Simulation summary

Crystal	Case	Functional	Remark	¹¹⁵In NMR quadrupolar coupling parameter C_Q [MHz]	Asymmetry parameter η of the electric field gradient tensor
low-density a-InGaZnO4 (ρ = 5.24 g/cm³)	In atom (neighbours O at 2.08, 2.09, 2.21 and 2.31 Å; H at 1.80 Å; nearest metal Zn at 3.15 Å; 1.8 Å from the defect) at an O vacancy holding one H (charge +1; as H on metal; the missing O was bonded to 2 In and 2 Zn; nearest metals In at 2.2 Å, Zn at 2.3 Å, Zn at 3.2 Å, In at 3.3 Å and Ga at 3.5 Å)	r²SCAN	such values missed their lab check, which had only other elements; a learned potential made the glass; includes a lasting rearrangement of the glass	-317	0.40